Within PET-OMat-S (machine-learned potential), CsH2I (Pmmn) is found to have a lowest zone-centre optic mode frequency (negative when imaginary) of -127.0 cm-1. The (10-10) facet of D019 Fe3Ge (No. 194) (8.8 Å film) was studied in hybrid DFT (HSE06), where its net magnetization equals 2.04 μB per atom. A Sn_Sb center in AgCu2SbSe4 (No. 121) (1 in 4) was studied in hybrid DFT (HSE06), where its DOS near EF (about ±0.4 eV) equals 0.256 states/eV per atom. Within DFT (r2SCAN), an Al_i⁰ center in In3Al3PAs5 (No. 1) (36-atom cell, from the pure elements) (remark: doubtful) is found to have a formation enthalpy of 3.50 eV. Within r2SCAN+rVV10, a Cr_Ca center in fluorite CaF2 (1 in 8) is found to have a ΔE_sub of 5.38 eV. Within PET-MAD-S 1.6 (machine-learned potential), SrIrCuZn (No. 160) is found to have an E_f of -0.27 eV atom⁻¹. Within DFT (PBEsol), SrAgSn6 (No. 123) is found to have a DOS near EF (about ±0.4 eV) of 0.433 states/eV per atom. Ba2CdP2 (No. 36) was studied in PET-OMAD-S (machine-learned potential), where its Voigt–Reuss–Hill shear modulus equals 22.94 GPa, its aggregate Young's modulus Y (VRH) equals 57.70 GPa, its ν_VRH equals 0.258, its longitudinal acoustic velocity (polycrystalline average) equals 3.736 km s⁻¹, its aggregate shear-wave velocity VS equals 2.134 km s⁻¹ and its Debye temperature from elastic constants equals 228.2 K. Within SevenNet-l3i5 (machine-learned potential), a Fe_Cd center in zinc-blende CdTe (1 in 16) is found to have a ΔE_sub of 1.58 eV. Within DFT (r2SCAN), Mg6ZnHgSe6Te2 (Cm) is found to have a directional harmonic mean hole mass ⟨1/mh*⟩⁻¹ of 0.362 m_e and an excess enthalpy over a mechanical mixture of Pm Mg3ZnSe3Te and Pm Mg3HgSe3Te of 0.61 meV per atom. Within vdW-DF3-opt2, the (100) facet of Ag2GeSSe2 (No. 36) (12.1 Å film) is found to have an ionisation energy of 5.58 eV. The (001) facet of CaRuGa2 (No. 62) (8.8 Å film) was studied in DFT (PBEsol), where its work function φ equals 3.26 eV. An Ag_Cu center in stannite Cu2CdGeSe4 (1 in 8) was studied in r2SCAN+SOC (remark: doubtful: it includes the strain energy of another functional's geometry), where its ΔE_sub equals 0.27 eV. Within DFT (r2SCAN), Ti2NbSn (No. 131) is found to have a unit cell dimension a of 5.287 Å and a lattice parameter c of 5.192 Å. The (100) facet of Pt4Cu (No. 87) (9.1 Å film) was studied in DFT (LDA) (remark: doubtful: it includes the strain energy of another functional's geometry), where its surface energy γ equals 3.05 J m⁻². Within hybrid DFT (HSE06), a neutral Ta vacancy (next to 1 Ti and 7 W) in TiTa6W5 (Immm) (24-atom cell, from the pure elements) (remark: doubtful: it includes the strain energy of another functional's geometry) is found to have a formation enthalpy of 5.16 eV.